DFT results

Compound; Space group; System; Functional; Remark; Result; measured
fluorite-type SnO2; Fm-3m; -; HSE; -; theoretical Eg 1.82 eV; SnO2 (tetragonal, P42/mnm): band gap 3.6 eV
tetragonal Ca4Bi2Al8Te13; I-4; -; HSE; -; "theoretical direct gap Eg^dir 2.13 eV; theoretical band gap including spin-orbit coupling 1.92 eV"; -
double perovskite Ca3WO6; -; -; HSE; -; "theoretical direct gap Eg^dir 4.98 eV; D_calc 5.17 g/cm^3; E_compound − E_competing phases 21 meV per atom"; -
tetragonal HfW8; I4/mmm; -; r²SCAN; -; "modulus of elasticity in shear 141 GPa; modulus of elasticity 362 GPa"; -
rock-salt LaTe; Fm-3m; -; r2SCAN+rVV10; -; "D_calc 6.56 g/cm^3; E_compound − E_competing phases -109 meV per atom; cohesive energy per atom 5.21 eV atom⁻¹; density of states at the Fermi energy 0.69 per eV per atom"; density 6.68 g/cm³ (cubic, theoretical density)
triclinic Hf7WO16(001); P1; -; r²SCAN; may be polar; specific surface energy 1.53 J/m²; -
monoclinic Ti2GeO6; Cc; -; r²SCAN; -; formation energy from the elements -2.74 eV atom⁻¹; -
NaAcS2; R-3m; -; r²SCAN; -; net magnetic moment μ 0.00 μB/atom; -
trigonal YPtAsO6; P-31c; -; r²SCAN; -; K0 178 GPa; -
Mg2SiS2O6F8; C2/m; -; r2SCAN+rVV10; -; mean atomic volume 12.2 Å³ per atom; -
orthorhombic V5Ni2Si; Pmm2; -; r²SCAN; -; net magnetic moment μ 0.00 μB/atom; -
orthorhombic YSc2AlO6; Cmc2_1; -; r²SCAN; -; mean atomic volume 11.6 Å³ per atom; -
Ti7Ge16WO48; P1; -; HSE; the magnetic order is undecided; "max. atomic moment 0.81 Bohr magnetons; μ_0M_s 0.02 T"; -
triclinic Al3TaO7; P-1; -; r²SCAN; -; net magnetic moment μ 0.00 μB/atom; -
cubic Ba2Pa2O7; Fd-3m; -; r²SCAN; -; K0 115 GPa; -
monoclinic SrCa2(O2)3; C2/c; -; G0W0 with the Bethe-Salpeter equation (from r2SCAN); estimated for the indirect exciton, with the direct one at 4.52 eV; theoretical optical band gap (G0W0-BSE) 3.86 eV; -
rhombohedral TlCO3; R-3; -; r2SCAN+rVV10; -; formation energy from the elements -1.25 eV atom⁻¹; -
rhombohedral NaAc3CdO6; R3m; -; r²SCAN; -; "modulus of elasticity in shear 31 GPa; modulus of elasticity 84 GPa"; -
tetragonal ordered LiMg0.3Zn0.7N; P-4m2; V_N center; a hydrogen-like model (on r2SCAN's band mass); a hydrogen-like estimate; donor level below the CBM (HSE06) 0.02 eV; -
monoclinic Ti9O2N8(71-1); C2/m; -; r²SCAN; -; specific surface energy 1.36 J/m²; -
orthorhombic Fe2O(NO3)4(010); Fdd2; -; r2SCAN+U+rVV10; -; specific surface energy 0.26 J/m²; -
orthorhombic LiNiN; Pmc2_1; -; r²SCAN; -; "D_calc 3.46 g/cm^3; E_compound − E_competing phases 188 meV per atom; cohesive energy per atom 3.79 eV atom⁻¹"; -
BaTa2O3(PO4)2; R-3m; -; HSE; -; "theoretical direct gap Eg^dir 4.35 eV; theoretical band gap including spin-orbit coupling 4.27 eV"; -
tetragonal SrPd4Al; P4/mmm; -; r²SCAN; -; formation energy from the elements -0.64 eV atom⁻¹; -
tetragonal CaMoO4(100); I4_1/amd; -; r²SCAN; -; specific surface energy 0.40 J/m²; -
hexagonal Hf3Sn(30-31); P6_3/mmc; -; GGA-PBEsol; -; specific surface energy 1.73 J/m²; -
orthorhombic LaRu2SnN(110); Cmcm; -; r²SCAN; -; specific surface energy 1.42 J/m²; -
ScAl7O12; R3; -; r²SCAN; -; "modulus of elasticity in shear 142 GPa; modulus of elasticity 357 GPa"; -
cubic Cu24Al7Pb; Fm-3m; -; r²SCAN; -; "D_calc 8.00 g/cm^3; E_compound − E_competing phases 64 meV per atom; cohesive energy per atom 3.91 eV atom⁻¹; density of states at the Fermi energy 0.25 per eV per atom"; -
AlRh2S4; C2/m; (010) surface; r2SCAN+rVV10; -; specific surface energy 0.88 J/m²; -
hexagonal HfZr2(11-20); P6/mmm; -; r²SCAN; -; work function φ 4.24 eV; -
1T-ZrS2; P-3m1; -; r2SCAN+D4; -; "D_calc 3.71 g/cm^3; E_compound − E_competing phases -57 meV per atom"; density 3.87 g/cm³ (hexagonal)